First-principles data

When a Ga atom (bonded to 5 O; 3.50 Å from the defect) at interstitial H (charge -1; as H on metal; nearest metals In at 1.8 Å, Zn at 2.0 Å, Ga at 2.9 Å, Ga at 3.0 Å and Ga at 3.2 Å) in amorphous InGaZnO4 is calculated with LAK on r2SCAN geometries (remark: such values missed their lab check; a learned potential made the glass; usually not the lowest form at this charge; includes a lasting rearrangement of the glass), the ⁷¹Ga NMR quadrupolar coupling parameter C_Q is 23.0 MHz.
When a Ga atom (bonded to 4 O at 1.84 to 1.86 Å) in amorphous Ga2O3 (defect-free, quenched sample 4) is calculated with r2SCAN with semicore states (remark: such values missed their lab check; a learned potential made the glass), the ⁷¹Ga NMR quadrupolar coupling parameter C_Q is 14.3 MHz.
When a Ga atom (bonded to 4 O and 1 H; to 4 O without the defect; 1.75 Å from the defect) at an O vacancy holding one H (charge -1; as H on metal; the missing O was bonded to 1 In, 2 Ga and 1 Zn; nearest metals Ga at 1.8 Å, In at 2.0 Å, In at 2.2 Å, Zn at 2.5 Å and In at 3.2 Å) in amorphous In-Ga-Zn oxide (In:Ga:Zn = 1:2:1) is calculated with LAK on r2SCAN geometries (remark: such values missed their lab check; a learned potential made the glass; the structure isn't a minimum in HSE06; metals trap two of the electrons, and in HSE06 such forms are almost never as stable as charge +1), the ⁷¹Ga NMR quadrupolar coupling parameter C_Q is 11.8 MHz.